Simulation summary

Formula & Symmetry & Case & Method & Volume [Å³ per atom] \\
\hline
ordered Zr₀.₅Ti₀.₅Si & Pmmm, No. 47 & at 3 GPa & MACE-MPA-0 (machine-learned potential) & 16.0 \\
In4Te2SeS & Cm & -2.25% biaxial strain in the (100) plane & DFT-PBE & 30.4 \\